C at an interstitial site in the Σ3(111)[1-10] symmetric tilt grain boundary of bcc Mo, GB doped with 1 C per 0.17 nm², tension along z (GB normal) at 0 K, εxx = εyy = 0, 30-site bicrystal, min. width 4.5 Å, inter-GB distance 14 Å, εzz referred to the undoped bicrystal length, σzz > 0 for tension by DFT (PBEsol) -> normal stress (at 18% strain) 37.3 GPa